DFT results

We ran HSE06 with spin-orbit coupling on MgIn2SnAs4 [#121] and found that its excess of the least direct gap over the band gap by HSE06 with spin-orbit coupling is 0.00 eV and its narrowing of HSE06's band gap by spin-orbit coupling is 0.11 eV. When LiPaP2 [#141] is calculated with HSE06 with spin-orbit coupling, the excess of the least direct gap over the band gap by HSE06 with spin-orbit coupling is 0.64 eV and the narrowing of HSE06's band gap by spin-orbit coupling is 0.02 eV. We ran HSE06 with spin-orbit coupling on AgAuBr2 [#12] and found that its excess of the least direct gap over the band gap by HSE06 with spin-orbit coupling is 0.42 eV and its narrowing of HSE06's band gap by spin-orbit coupling is 0.04 eV. When CdZnSi2As4 [I-4] is calculated with HSE06 with spin-orbit coupling, the excess of the least direct gap over the band gap by HSE06 with spin-orbit coupling is 0.00 eV and the narrowing of HSE06's band gap by spin-orbit coupling is 0.07 eV. We ran HSE06 with spin-orbit coupling on LaAgCdP2 [#156] and found that its excess of the least direct gap over the band gap by HSE06 with spin-orbit coupling is 0.39 eV and its narrowing of HSE06's band gap by spin-orbit coupling is 0.02 eV. We ran HSE06 with spin-orbit coupling on Hg2W2TeSe3 [#156] and found that its excess of the least direct gap over the band gap by HSE06 with spin-orbit coupling is 0.24 eV and its narrowing of HSE06's band gap by spin-orbit coupling is 0.25 eV. When GeMoAsTe2 [#164] is calculated with HSE06 with spin-orbit coupling, the excess of the least direct gap over the band gap by HSE06 with spin-orbit coupling is 0.36 eV and the narrowing of HSE06's band gap by spin-orbit coupling is 0.06 eV. We ran HSE06 with spin-orbit coupling on K2SeS4 [#12] and found that its excess of the least direct gap over the band gap by HSE06 with spin-orbit coupling is 0.23 eV and its narrowing of HSE06's band gap by spin-orbit coupling is 0.01 eV. When InTeI [#58] is calculated with HSE06 with spin-orbit coupling, the excess of the least direct gap over the band gap by HSE06 with spin-orbit coupling is 0.00 eV and the narrowing of HSE06's band gap by spin-orbit coupling is 0.29 eV. When defect chalcopyrite CdAl2Te4 is calculated with HSE06 with spin-orbit coupling, the excess of the least direct gap over the band gap by HSE06 with spin-orbit coupling is 0.00 eV and the narrowing of HSE06's band gap by spin-orbit coupling is 0.30 eV. When enargite-type copper selenophosphate is calculated with HSE06 with spin-orbit coupling, the excess of the least direct gap over the band gap by HSE06 with spin-orbit coupling is 0.00 eV and the narrowing of HSE06's band gap by spin-orbit coupling is 0.05 eV. When CsHgAs [#194] is calculated with HSE06 with spin-orbit coupling, the excess of the least direct gap over the band gap by HSE06 with spin-orbit coupling is 0.09 eV and the narrowing of HSE06's band gap by spin-orbit coupling is -0.19 eV.